Calculated properties

| formula | system | theory | remark | result |
|---|---|---|---|---|
| 2H-WSe2 (P63/mmc) with V on 4.17% of the W sites (6.7×10²⁰ cm⁻³) | bulk layered crystal, periodic array of neutral dopants, at the undoped r2SCAN+rVV10 lattice, no spin-orbit coupling | r2SCAN on r2SCAN+rVV10 geometries | not checked against measurements; the sampled k-points may miss some valleys | Fermi level below the valence band edge (undoped host with as many holes in jellium) 0.293 eV |
| GaAlAs2 (space group P-4m2) in which C replaces 3.12% of the As atoms (6.8×10²⁰ cm⁻³) | ordered alloy, neutral dopants in a periodic supercell, undoped r2SCAN lattice parameters, without SOC | TASK on r2SCAN geometries | not checked against measurements | Fermi level below the valence band edge (undoped host with as many holes in rigid bands) 0.192 eV; density of states at the Fermi level (undoped host with as many holes in rigid bands) 5.7e+21 per eV per cm³ |
| bulk AlAs (F-43m) in which 3.12% of the aluminum sites are occupied by zinc (impurity density 6.8×10²⁰ cm⁻³) | periodic dopants in the neutral charge state, lattice vectors of the r2SCAN-relaxed undoped host, spin-orbit effects omitted | r2SCAN meta-GGA | not checked against measurements | Fermi level below the valence band edge (undoped host with as many holes in jellium) 0.143 eV |
| bulk GaAs (F-43m) in which 3.12% of the gallium sites are occupied by calcium (impurity density 6.9×10²⁰ cm⁻³) | periodic dopants in the neutral charge state, lattice vectors of the r2SCAN-relaxed undoped host, spin-orbit effects omitted | HSE06 on r2SCAN geometries | not checked against measurements | Fermi level below the valence band edge (undoped host with as many holes in rigid bands) 0.228 eV; density of states at the Fermi level (undoped host with as many holes in rigid bands) 4.7e+21 per eV per cm³ |
| bulk SiGe (F-43m) in which 3.12% of the germanium sites are occupied by beryllium (impurity density 7.3×10²⁰ cm⁻³) | ordered alloy, neutral dopants in a periodic supercell, undoped r2SCAN lattice parameters, without SOC | TASK on r2SCAN geometries | not checked against measurements | Fermi level below the valence band edge (undoped host with as many holes in jellium) 0.498 eV |
| bulk InSb (F-43m) in which 1.56% of the indium sites are occupied by beryllium (impurity density 2.3×10²⁰ cm⁻³) | neutral dopants in a periodic supercell, lattice constants fixed at the undoped r2SCAN+rVV10 values, without SOC | r2SCAN meta-GGA | not checked against measurements | Fermi level below the valence band edge 0.124 eV; Fermi level below the conduction band edge 0.245 eV |
| AlP (F-43m) with Be on 6.25% of the Al sites (1.5×10²¹ cm⁻³) | periodic array of neutral dopants, at the undoped r2SCAN lattice, no spin-orbit coupling | TASK on r2SCAN geometries | not checked against measurements | Fermi level below the valence band edge (undoped host with as many holes in rigid bands) 0.213 eV; density of states at the Fermi level (undoped host with as many holes in rigid bands) 1.1e+22 per eV per cm³ |
| 2H-MoSe2 (P63/mmc) with a substitutional Sb_Se density of 6.7×10²⁰ cm⁻³ (2.08% of the Se sublattice) | layered crystal in bulk form, neutral dopant superlattice, r2SCAN+rVV10 cell parameters of the undoped host, SOC excluded | TASK on r2SCAN+rVV10 geometries | not checked against measurements | Fermi level below the valence band edge (undoped host with as many holes in rigid bands) 0.305 eV; density of states at the Fermi level (undoped host with as many holes in rigid bands) 3.7e+21 per eV per cm³ |
| hexagonal WSe2 (2H, P63/mmc) with 6.25% Sb occupancy of the Se site (2.0×10²¹ Sb atoms/cm³) | layered crystal in bulk form, neutral dopant superlattice, r2SCAN+rVV10 cell parameters of the undoped host, SOC excluded | r2SCAN on r2SCAN+rVV10 geometries | not checked against measurements; the sampled k-points may miss some valleys | Fermi level below the valence band edge (undoped host with as many holes in jellium) 0.461 eV |
| Mg-substituted AlAs (F-43m, Al-site dopant fraction 6.25%, dopant concentration 1.4×10²¹ cm⁻³) | periodic dopants in the neutral charge state, lattice vectors of the r2SCAN-relaxed undoped host, spin-orbit effects omitted | TASK on r2SCAN geometries | not checked against measurements | Fermi level below the valence band edge 0.189 eV; Fermi level below the conduction band edge 2.622 eV |
| GaSb (F-43m) with Ge on 6.25% of the Sb sites (1.1×10²¹ cm⁻³) | periodic array of neutral dopants, at the undoped r2SCAN+rVV10 lattice, no spin-orbit coupling | HSE06 on r2SCAN geometries | not checked against measurements | Fermi level below the valence band edge (undoped host with as many holes in jellium) 0.388 eV |
| BP (F-43m) with C on 6.25% of the P sites (2.7×10²¹ cm⁻³) | periodic array of neutral dopants, at the undoped r2SCAN lattice, no spin-orbit coupling | LAK on r2SCAN geometries | not checked against measurements | Fermi level below the valence band edge (undoped host with as many holes in rigid bands) 0.556 eV; density of states at the Fermi level (undoped host with as many holes in rigid bands) 7.8e+21 per eV per cm³ |
| F-43m 3C-SiC with Be impurities filling 6.25% of the Si sites (N_Be = 3.0×10²¹ cm⁻³) | periodic doping, neutral charge state, lattice vectors held at pristine r2SCAN values, -43m symmetry at the dopant, SOC off | TASK on r2SCAN geometries | not checked against measurements; another form is close in energy, and other methods may prefer it; the band is ill-defined at some k-points; the Fermi level is uncertain | Fermi level below the valence band edge 0.443 eV; Fermi level below the conduction band edge 2.409 eV |
| bulk GaP (F-43m) in which 3.12% of the gallium sites are occupied by cadmium (impurity density 7.7×10²⁰ cm⁻³) | periodic dopants in the neutral charge state, lattice vectors of the r2SCAN-relaxed undoped host, spin-orbit effects omitted | r2SCAN meta-GGA | not checked against measurements | Fermi level below the valence band edge (undoped host with as many holes in jellium) 0.215 eV |
| Si3Ge (P-4m2) with In on 3.12% of the Ge sites (3.8×10²⁰ cm⁻³) | ordered alloy, periodic array of neutral dopants, at the undoped r2SCAN lattice, no spin-orbit coupling | LAK on r2SCAN geometries | not checked against measurements | Fermi level below the valence band edge (undoped host with as many holes in jellium) 0.182 eV |
| AlSb (F-43m) with Cd on 3.12% of the Al sites (5.4×10²⁰ cm⁻³) | periodic array of neutral dopants, at the undoped r2SCAN+rVV10 lattice, no spin-orbit coupling | r2SCAN meta-GGA | not checked against measurements | Fermi level below the valence band edge 0.158 eV; Fermi level below the conduction band edge 1.568 eV |
| N-substituted ZnTe (F-43m, Te-site dopant fraction 6.25%, dopant concentration 1.1×10²¹ cm⁻³) | neutral dopants in a periodic supercell, lattice constants fixed at the undoped r2SCAN+rVV10 values, without SOC | LAK on r2SCAN geometries | not checked against measurements | Fermi level below the valence band edge (undoped host with as many holes in rigid bands) 0.252 eV; density of states at the Fermi level (undoped host with as many holes in rigid bands) 7e+21 per eV per cm³ |
| Be-substituted AlSb (F-43m, Al-site dopant fraction 6.25%, dopant concentration 1.1×10²¹ cm⁻³) | neutral dopants in a periodic supercell, lattice constants fixed at the undoped r2SCAN+rVV10 values, without SOC | LAK on r2SCAN geometries | not checked against measurements | Fermi level below the valence band edge 0.280 eV; Fermi level below the conduction band edge 1.891 eV |
| γ-polytype InSe (R3m) where Zn occupies 6.25% of the In sites, dopant density 1.1 × 10²¹ cm⁻³ | bulk layered material, dopants in the neutral charge state, periodically repeated, on the site beside 3 Se and 1 In below the midplane of its layer (along z), pristine-host r2SCAN+rVV10 cell, 3m point symmetry, without SOC | r2SCAN on r2SCAN+rVV10 geometries | not checked against measurements; another form is close in energy, and other methods may prefer it | Fermi level below the valence band edge (undoped host with as many holes in rigid bands) 0.465 eV; density of states at the Fermi level (undoped host with as many holes in rigid bands) 4.1e+21 per eV per cm³ |
| bulk GaSb (F-43m) in which 1.56% of the antimony sites are occupied by carbon (impurity density 2.7×10²⁰ cm⁻³) | neutral dopants in a periodic supercell, lattice constants fixed at the undoped r2SCAN+rVV10 values, without SOC | LAK on r2SCAN geometries | not checked against measurements | Fermi level below the valence band edge (undoped host with as many holes in jellium) 0.164 eV |
| InAlP2 (P-4m2) containing 1.4×10²¹ Be atoms/cm³ in place of 12.5% of the In atoms | ordered alloy, neutral dopants in a periodic supercell, undoped r2SCAN lattice parameters, without SOC | LAK on r2SCAN geometries | not checked against measurements | Fermi level below the valence band edge 0.266 eV; Fermi level below the conduction band edge 2.603 eV |
| Ge-substituted BAs (F-43m, As-site dopant fraction 3.12%, dopant concentration 1.1×10²¹ cm⁻³) | periodic dopants in the neutral charge state, lattice vectors of the r2SCAN-relaxed undoped host, spin-orbit effects omitted | LAK on r2SCAN geometries | not checked against measurements | Fermi level below the valence band edge (undoped host with as many holes in jellium) 0.385 eV |
| bulk CdTe (F-43m) in which 3.12% of the cadmium sites are occupied by sodium (impurity density 4.5×10²⁰ cm⁻³) | neutral dopants in a periodic supercell, lattice constants fixed at the undoped r2SCAN+rVV10 values, without SOC | r2SCAN meta-GGA | not checked against measurements | Fermi level below the valence band edge 0.117 eV; Fermi level below the conduction band edge 1.377 eV |
| SiGe (F-43m) with V on 1.56% of the Si sites (3.7×10²⁰ cm⁻³) | ordered alloy, periodic array of neutral dopants, at the undoped r2SCAN lattice, no spin-orbit coupling | r2SCAN meta-GGA | not checked against measurements | Fermi level below the valence band edge (undoped host with as many holes in jellium) 0.190 eV |
| Mg-substituted SiGe (F-43m, Si-site dopant fraction 6.25%, dopant concentration 1.5×10²¹ cm⁻³) | ordered alloy, neutral dopants in a periodic supercell, undoped r2SCAN lattice parameters, without SOC | r2SCAN meta-GGA | not checked against measurements | Fermi level below the valence band edge (undoped host with as many holes in rigid bands) 0.673 eV; density of states at the Fermi level (undoped host with as many holes in rigid bands) 7.8e+21 per eV per cm³ |
| 2H-MoSe2 (P63/mmc) with a substitutional Ti_Mo density of 6.7×10²⁰ cm⁻³ (4.17% of the Mo sublattice) | layered crystal in bulk form, neutral dopant superlattice, r2SCAN+rVV10 cell parameters of the undoped host, SOC excluded | LAK on r2SCAN+rVV10 geometries | not checked against measurements | Fermi level below the valence band edge (undoped host with as many holes in rigid bands) 0.402 eV; density of states at the Fermi level (undoped host with as many holes in rigid bands) 8.9e+21 per eV per cm³ |
| AlP (F-43m) with Mg on 6.25% of the Al sites (1.5×10²¹ cm⁻³) | periodic array of neutral dopants, at the undoped r2SCAN lattice, no spin-orbit coupling | LAK on r2SCAN geometries | not checked against measurements | Fermi level below the valence band edge (undoped host with as many holes in rigid bands) 0.206 eV; density of states at the Fermi level (undoped host with as many holes in rigid bands) 1.1e+22 per eV per cm³ |
| AlAs (F-43m) with Zn on 1.56% of the Al sites (3.4×10²⁰ cm⁻³) | periodic array of neutral dopants, at the undoped r2SCAN lattice, no spin-orbit coupling | LAK on r2SCAN geometries | not checked against measurements | Fermi level below the valence band edge 0.086 eV; Fermi level below the conduction band edge 2.196 eV |
| C-substituted AlAs (F-43m, As-site dopant fraction 6.25%, dopant concentration 1.4×10²¹ cm⁻³) | periodic dopants in the neutral charge state, lattice vectors of the r2SCAN-relaxed undoped host, spin-orbit effects omitted | TASK on r2SCAN geometries | not checked against measurements | Fermi level below the valence band edge (undoped host with as many holes in jellium) 0.231 eV |
| bulk ZnTe (F-43m) in which 1.56% of the zinc sites are occupied by lithium (impurity density 2.8×10²⁰ cm⁻³) | neutral dopants in a periodic supercell, lattice constants fixed at the undoped r2SCAN+rVV10 values, without SOC | r2SCAN meta-GGA | not checked against measurements | Fermi level below the valence band edge (undoped host with as many holes in jellium) 0.102 eV |
| 2H-MoS2 (P63/mmc) with a substitutional N_S density of 5.8×10²⁰ cm⁻³ (1.56% of the S sublattice) | layered crystal in bulk form, neutral dopant superlattice, r2SCAN+rVV10 cell parameters of the undoped host, SOC excluded | LAK on r2SCAN+rVV10 geometries | not checked against measurements | Fermi level below the valence band edge 0.236 eV; Fermi level below the conduction band edge 1.227 eV |
| Ge-substituted AlAs (F-43m, As-site dopant fraction 6.25%, dopant concentration 1.4×10²¹ cm⁻³) | periodic dopants in the neutral charge state, lattice vectors of the r2SCAN-relaxed undoped host, spin-orbit effects omitted | r2SCAN meta-GGA | not checked against measurements | Fermi level below the valence band edge (undoped host with as many holes in jellium) 0.227 eV |